Simulation summary

- tetragonal elemental fluorine in #87, at p = 4 GPa: DSH computed minimum direct band gap 12.27 eV
- monoclinic C2H6Zn in #14, at p = 3 GPa: r2SCAN+D3(BJ) computed minimum direct band gap 4.615 eV